- Ba₃SiS₄O (R3m): DD-r2SCANH 50th-percentile optical transition energy 8.524 eV
- Ca3V2O8 (R-3m): HSE06 50th-percentile optical transition energy 9.358 eV
- Ba₃PdO₄ (I4/mmm): PBEsol 50th-percentile optical transition energy 5.961 eV
- SnC₂N₄ (Pn3̄m): r2SCAN 50th-percentile optical transition energy 7.546 eV
- InGaTe₃ (Cmc2₁): HSEsol 50th-percentile optical transition energy 3.838 eV
- PdPtSi₂S₆ (Cm): HSE06 50th-percentile optical transition energy 6.838 eV
- lanthanum(III) tungstate (La₂W₃O₁₂) (C2/c): B1WC 50th-percentile optical transition energy 9.575 eV
- ordered ZnAs₁.₂₅P₀.₇₅ (P1): GW (G0W0 from r2SCAN) 50th-percentile optical transition energy 5.070 eV
- calcium hydride (CaH₂) (Fm3̄m): TM 50th-percentile optical transition energy 6.235 eV
- La₂BiSbO₈ (C2): r2SCAN 50th-percentile optical transition energy 8.215 eV, mixing energy relative to LaBiO₄ and LaSbO₄ in the C2/c structure 6.971 meV/atom
- ordered Ba₀.₅Sr₀.₅TaNO₂ (Cm): HSE06 (remark: doubtful) 50th-percentile optical transition energy 7.130 eV
- BaSiS₃ (C2/m): r2SCAN 50th-percentile optical transition energy 7.205 eV
- Mg₃SnSTe₂Se (Cm): HSE06 50th-percentile optical transition energy 4.527 eV, mixing energy relative to Mg₃SnSSe₃ and Mg₃SnSTe₃ in the Cm structure 16.86 meV/atom
- LiRhSe2 (P-3m1), neutral Ar interstitial, 36-atom cell: SCAN 50th-percentile optical transition energy 2.539 eV